With r2SCAN, we obtain for monoclinic K₅RbAu₂Br₄ in C2 (remark: doubtful) an electron band mass of 0.84 m_0.
Calculations on hexagonal KCuTe in P6̄m2 with HLE16 yield an electron band mass of 0.20 m_0.
Calculations on tetragonal Al₂BP₂As in I4̄m2 with rSCAN yield an electron band mass of 0.34 m_0.
Calculations on tetragonal ordered CdS₀.₅Te₀.₅ in I4̄2d with PBEsol yield an electron band mass of 0.07 m_0.